First-principles data

Gd3Zn11 (space group Immm, #71), (100) slab by r2SCAN -> specific surface energy 1.24 J/m2
ZrTi2Ge (space group P42/n, #86), (120) slab by r2SCAN+rVV10 -> specific surface energy 2.09 J/m2
K2HgGeTe4 (space group I-42m, #121), (110) slab by r2SCAN+rVV10 -> specific surface energy 0.32 J/m2
Mg3Ni2Ga9 (space group Immm), (130) surface, no spin by r2SCAN+rVV10 -> specific surface energy 1.07 J/m2
BiMg7Ta16O48 (space group Fmmm, #69), (010) slab by r2SCAN -> specific surface energy 1.16 J/m2
Cu2InAlSe3S (space group P1), (10-1) surface by r2SCAN -> specific surface energy 0.46 J/m2
K3Tl(TeO3)2 (space group P-3), (10-12) surface by r2SCAN -> specific surface energy 0.22 J/m2
Nb2MnFe3 (space group P63/mmc, #194), (10-11) slab by r2SCAN -> specific surface energy 2.62 J/m2